Calculated properties

r2SCAN predicts that the (108) surface of La3Ni3Si7 (space group Amm2) (no spin) has a surface energy of 1.36 J/m2.

r2SCAN gives the (001) surface of AlTi3V2N3 (space group P4/mmm) a surface energy of 1.60 J/m2.

r2SCAN gives a (21̄1̄2)-oriented surface of AlO₆ScTe (space group No. 149) a surface energy of 1.52 J/m2.

r2SCAN+rVV10 gives a (111)-oriented surface of FO (space group No. 15) a surface energy of 0.13 J/m2.

r2SCAN gives a (112)-oriented surface of AlBa₃FO₄ (space group No. 140) a surface energy of 0.67 J/m2.

r2SCAN+rVV10 gives a (111)-oriented surface of Te₄TlY (space group No. 129) a surface energy of 0.40 J/m2.

r2SCAN predicts that a (101)-oriented surface of MoTi₃ (space group No. 71) has a surface energy of 2.15 J/m2.

r2SCAN+rVV10 predicts that a (100)-oriented surface of Ag₂CdMg₂Te₄ (space group No. 12) (remark: perhaps lowered by a distortion) has a surface energy of 0.41 J/m2.

r2SCAN predicts that a (101̄4)-oriented surface of OsRu₃Si₄ (space group No. 166) has a surface energy of 1.92 J/m2.

r2SCAN predicts that a (100)-oriented surface of GaHf₂O₈Sb (space group No. 71) has a surface energy of 1.15 J/m2.

r2SCAN predicts that a (116)-oriented surface of Ag₅In₁₂Sn (space group No. 97) has a surface energy of 0.50 J/m2.

r2SCAN gives a (110)-oriented surface of monoclinic BaBiO₃ (space group No. 12) a surface energy of 0.52 J/m2.

r2SCAN+rVV10 predicts that the (010) surface of Li2Cd3GeTe3Se2S (space group Cm) has a surface energy of 0.27 J/m2.

r2SCAN gives a (101̄)-oriented surface of MgS₂Sb₂Se₂ (space group No. 12) a surface energy of 0.15 J/m2.

r2SCAN predicts that the (001) surface of TaCuSi (space group I4/mmm) has a surface energy of 2.06 J/m2.

r2SCAN+rVV10 predicts that the (10-11) surface of Ba7Bi8O24 (space group R32) has a surface energy of 0.78 J/m2.

r2SCAN+rVV10 predicts that a (210)-oriented surface of zinc blende InSb (space group No. 216) has a surface energy of 0.66 J/m2.

r2SCAN gives a (105)-oriented surface of As₂BrK₂Zn₂ (space group No. 139) a surface energy of 0.35 J/m2.

r2SCAN predicts that the (01-13) surface of MgZn2Se2S (space group P3m1) has a surface energy of 0.58 J/m2.

r2SCAN predicts that a (11̄0)-oriented surface of Al₆Ca₆Ga₆Hf₆La₆O₄₈SbSc (space group No. 1) (remark: perhaps lowered by a distortion) has a surface energy of 1.40 J/m2.

r2SCAN gives the (110) surface of MgPt6Al (space group Fm-3m) a surface energy of 1.92 J/m2.

r2SCAN predicts that a (111̄)-oriented surface of FLu₃O₄ (space group No. 15) (remark: perhaps lowered by a distortion) has a surface energy of 0.92 J/m2.

PBEsol gives a (101̄1)-oriented surface of As₃Pd₄Sb (space group No. 187) a surface energy of 0.68 J/m2.

r2SCAN+rVV10 predicts that a (0001)-oriented surface of SSeTi (space group No. 164) has a surface energy of 0.18 J/m2.